First-principles data

Crystal	Symmetry	System	Theory	Remark	Result
LiSn2As2	R-3m	(11-20) surface, 8.0 Å film	r²SCAN	-	work function 4.1 eV
BiSb3Se3Te3	Cm	Br substituting for Se (BrSe) (next to 6 Sb), 1 in every 9 substituted	HSEsol	doubtful	net spin moment of the cell 0.499 μB; largest spin moment on one atom 0.044 μB
Bi2OSe2	P4/nmm	-	r²SCAN	doubtful: it includes the strain energy of another functional's geometry	formation energy -0.7 eV per atom
ZnCd5SSe5	Cm	Au substituting for Cd (AuCd) (site 1 of 5), doped with 20% gold	GGA-PBE	-	lattice constant a 22.37 Å; lattice constant b 4.232 Å; lattice constant c 7.388 Å; mean distance from the doped site to its 4 nearest neighbours 2.596 Å; change in volume per atom -2.106 %
NiPtFe2	Pmmm	(110) slab, film 8.5 angstroms in thickness	optB88-vdW	-	net magnetic moment 1.7 μB per atom
Zn3Ti3N	Fd-3m	O substituting for N (ON), 1 in every 4 substituted	r²SCAN	-	density of states within about 0.4 eV of the Fermi level 0.653 states/eV per atom
gray antimony (Sb)	-	(0001) slab, film 14.7 angstroms in thickness	GGA-PBE	doubtful: it includes the strain energy of another functional's geometry	surface energy 0.1 J/m²
AlGaInP3	P3m1	Si substituting for P (SiP) (next to 1 Ga and 3 In), 1 in every 12 substituted	SCAN	doubtful: the moment doesn't fit the electron count, so bands are partly filled on this k-mesh	net spin moment of the cell 0.559 μB; largest spin moment on one atom 0.097 μB
MnP-type PdSi	Pnma	neutral Si vacancy, 32-atom cell, Si-rich	GGA-PBE	doubtful: it includes the strain energy of another functional's geometry	formation energy 0.7 eV
cubic perovskite ZrBaO3	-	N substituting for O (NO), doped with 8.33% nitrogen	GGA-PBEsol	doubtful	largest spin moment on one atom 0.434 μB
Pb2Rh	I4/mcm	(101) slab, film 4.5 angstroms in thickness	SevenNet-l3i5 (machine-learned potential)	-	surface energy 0.5 J/m²
Co2GeSi	P21	(001) surface, 4.6 Å film	GGA-PBE	-	mean distance to the nearest neighbour 2.294 Å; distance between the film's outermost nuclei 3.746 Å; shortest distance between two atoms 2.223 Å